First-principles data

harmonic transition-state theory on optB88-vdW//rev-vdW-DF2 gives the reaction Ru(acac)2* + O* → Ru(CH3C(O)CHC(CH2)O)(acac)* + OH* on Ru(0001) (acac: acetylacetonate) (remark: the same calculation in rev-vdW-DF2 missed its lab check on barriers) a log10 k_fwd (s⁻¹ per site, unit coverages) at 200 °C of 2.8, a log10 k_fwd (s⁻¹ per site, unit coverages) at 300 °C of 4.8, a log10 k_fwd (s⁻¹ per site, unit coverages) at 400 °C of 6.3 and a log10 of the backward rate constant in site⁻¹ s⁻¹ at 300 °C and unit coverages of 4.6.

harmonic transition-state theory on RPBE//rev-vdW-DF2 predicts that the dissociation of adsorbed CH₂OH into adsorbed HCHO and H on the Ni/Si-terminated NiSi(111) surface has a 200 °C forward rate constant, log10(k/s⁻¹) of 9.5, a 300 °C forward rate constant, log10(k/s⁻¹) of 10.1, a 400 °C forward rate constant, log10(k/s⁻¹) of 10.5 and a log10 of the backward rate constant in site⁻¹ s⁻¹ at 300 °C and unit coverages of 0.7.

harmonic transition-state theory on rev-vdW-DF2 predicts that the Langmuir–Hinshelwood step cyclo[C(CHCH)CHCHCHCH](a) + O(a) → cyclo[C(CCH)CHCHCHCH](a) + OH(a) over Mo(110) (remark: this method missed its lab check on barriers) has a log10 k_fwd (s⁻¹ per site, unit coverages) at 200 °C of -4.3, a log10 k_fwd (s⁻¹ per site, unit coverages) at 300 °C of -1.2, a log10 k_fwd (s⁻¹ per site, unit coverages) at 400 °C of 1.0 and a log10 of the backward rate constant in site⁻¹ s⁻¹ at 300 °C and unit coverages of 5.1.

harmonic transition-state theory on optB88-vdW//rev-vdW-DF2 predicts that *SiF₃N(CH₃)₂ → *SiF₂N(CH₃)₂ + *F on C54-TiSi₂(111) (Si-terminated) (remark: the same calculation in rev-vdW-DF2 missed its lab check on barriers; the saddle is mainly another motion than the bond's breaking) has a 200 °C forward rate constant, log10(k/s⁻¹) of 2.8, a 300 °C forward rate constant, log10(k/s⁻¹) of 4.2, a 400 °C forward rate constant, log10(k/s⁻¹) of 5.2, a log10 of the backward rate constant in site⁻¹ s⁻¹ at 300 °C and unit coverages of 2.6 and a base-10 logarithm of the reactive sticking coefficient at 300 °C of -7.7.